Computed values

Calculations on Ti4MoN5 (space group R-3m, #166) (+3% strain applied along the [0001] axis) with PBEsol yield an electronic density of states near the Fermi level (within about 0.2 eV) of 0.436 states/eV per atom, an E_strain of 9.408 meV atom⁻¹ and a uniaxial tensile stress (negative in compression) of 11.14 GPa.
With PBE, we obtain for Sr2RuPbO6 (space group I4/m) an electronic density of states near the Fermi level (within about 0.2 eV) of 0.181 states/eV per atom, a near-EF spin polarization of -11.02 % and a maximum local spin moment of 1.735 μ_B.
Calculations on HfAl (space group P4/mmm, #123) (in the unit cell of TiAl) with PBEsol yield an electronic density of states near the Fermi level (within about 0.2 eV) of 0.683 states/eV per atom, a Fermi-surface average of vF of 5.665 10⁵ m/s, a Hill shear modulus of 87.49 GPa, an aggregate Young's modulus Y (VRH) of 228.8 GPa, an elastic tensor component C11 of 314.2 GPa and an elastic tensor component C12 of 135.6 GPa.
Calculations on Ti2OTeCl2 (space group Pmm2, #25) (in the unit cell of Cr2OTeCl2) with rev-vdW-DF2 yield an electronic density of states near the Fermi level (within about 0.2 eV) of 0.686 states/eV per atom, a near-EF spin polarization of 31.94 % and a maximum local spin moment of 0.585 μ_B.
Calculations on L12 TaCo3 (space group Pm-3m) (at 4.5 GPa) with PBE yield an electronic density of states near the Fermi level (within about 0.2 eV) of 0.962 states/eV per atom and a Fermi-surface average of vF of 2.513 10⁵ m/s.
Calculations on ordered W0.5Mo0.5Se3 (space group P4mm, #99) with PBEsol (remark: doubtful) yield an electronic density of states near the Fermi level (within about 0.2 eV) of 0.344 states/eV per atom.
Calculations on Ag3Sb (space group Pm-3m) with PBEsol yield an electronic density of states near the Fermi level (within about 0.2 eV) of 0.289 states/eV per atom.
Calculations on CuCdInO3 (space group P3m1) with WC yield an electronic density of states near the Fermi level (within about 0.2 eV) of 0.368 states/eV per atom.